Task: estimate the r2SCAN+rVV10 on rev-vdW-DF2 geometries result for an ordered monolayer of the amine C8H19N (R-NH2 → RNH2*, R = octyl) on clean RuAl(110) surface (1-molecule cell, 3.99 molecules/nm²) (remark: this kind of calculation missed its lab check; r2SCAN+rVV10's magnetism here may be an artefact; such changes were mostly too negative).
Answer: work function shift relative to the uncoated surface -2.67 eV

Q: What does rev-vdW-DF2 give for an ordered monolayer of the aminosilane C8H21NSi (O-H* + R-SiMe2(NMe2) → O-SiMe2R* + HNMe2, R = butyl) on hydroxylated monoclinic HfO2(001), with 7.6 bridging OH per nm² (2.53 molecules per nm², 2 per cell) (remark: this kind of calculation missed its lab check; such changes were mostly too negative)?
A: The ΔΦ (vacuum level shift, no band bending) is -0.31 eV.

Task: estimate the BEEF-vdW on rev-vdW-DF2 geometries result for an ordered monolayer of the phosphonic acid C8H19O3P (R-PO(OH)2 → RPO3* + H2, R = octyl) on bare Rh(111) surface (2-molecule cell, 4.6 molecules/nm²) (remark: this kind of calculation missed its lab check; such changes were mostly too negative).
Answer: work function shift relative to the uncoated surface -0.90 eV

Q: What does rev-vdW-DF2 give for an ordered monolayer of the amine C8H19N (R-NH2 → RNH2*, R = octyl) on bare tetragonal SrTiO3(001), SrO-ended (1-molecule cell, 3.3 molecules/nm²) (remark: this kind of calculation missed its lab check; such changes were mostly too negative)?
A: The ΔΦ (vacuum level shift, no band bending) is 0.21 eV.

Task: estimate the r2SCAN+rVV10 on rev-vdW-DF2 geometries result for an ordered monolayer of the amine C12H27N (R-NH2 → RNH2*, R = dodecyl) on pristine (110) surface of rutile SnO$_{2}$ (2-molecule cell, 3.11 molecules/nm²) (remark: this kind of calculation missed its lab check; sensitive to the slab's thickness; such changes were mostly too negative).
Answer: ΔΦ (vacuum level shift, no band bending) -2.51 eV

Q: What does BEEF-vdW on rev-vdW-DF2 geometries give for an ordered monolayer of the sulfonic acid C18H38O3S (R-SO3H → RSO3* + H*, R = octadecyl, H* on a surface anion) on bare rutile TiO2(110) (5.23 molecules per nm², 2 per cell) (remark: this kind of calculation missed its lab check; sensitive to the slab's thickness; such changes were mostly too negative; not every molecule is bonded to the surface; protons moved, so the layer isn't quite the equation's product)?
A: The ΔΦ (vacuum level shift, no band bending) is -0.91 eV.

Q: What does optB88-vdW on rev-vdW-DF2 geometries give for an ordered monolayer of the thiol C18H38S (R-SH → RS* + ½ H2, R = octadecyl) on bare Ta(110) surface (2-molecule cell, 5.21 molecules/nm²) (remark: this kind of calculation missed its lab check; such changes were mostly too negative; noisy by about 0.05 eV)?
A: The work function shift relative to the uncoated surface is -2.55 eV.

Task: estimate the rev-vdW-DF2 result for an ordered monolayer of the aminosilane C10H12F5NSi (O-H* + R-SiMe2(NMe2) → O-SiMe2R* + HNMe2, R = pentafluorophenyl) on hydroxylated α-Al$_{2}$O$_{3}$(0001) (15.3 bridging OH/nm²) (2-molecule cell, 3.41 molecules/nm²) (remark: this kind of calculation missed its lab check; such changes were mostly too negative; includes a rearrangement of the surface).
Answer: ΔΦ (vacuum level shift, no band bending) 2.80 eV